GGA-PBEsol gives orthorhombic Cd$_2$Mg$_2$S$_3$Te (space group Pmmm) a volume of 20.8 Å³ per atom.